First-principles data

Q: What does DD-PBE0 give for O at an interstitial site in amorphous In-Ga-Zn oxide (In:Ga:Zn = 2:1:2 at. ratio) (at a site where it rests at charge 0 as a peroxide ion, with O bonded to Ga at 1.88 Å, In at 2.24 Å, and O bonded to In at 2.19 Å, In at 2.24 Å, Fermi level at the conduction band minimum, against ½O2) (remark: a learned potential made the glass; not checked against measurements, and a related check on crystals missed; one site in one model)?
A: The E_f (q = 0) is 0.95 eV.

Task: estimate the PBEsol on HSE06 geometries result for Pb on Ga's site in beta-Ga2O3 in C2/m (charge 0, spin 1/2, on the Ga site with 6 O at a mean 2.00 Å, about Cs symmetry, nucleus: Ga with 6 O at 1.92 to 2.08 Å, 6.13 Å from the atom with the most spin, mean of 2 alike) (remark: this charge is never the stable one).
Answer: ⁶⁹Ga quadrupolar coupling constant CQ 8.34 MHz and N↑ − N↓ in the atom's Voronoi cell 0.001 electrons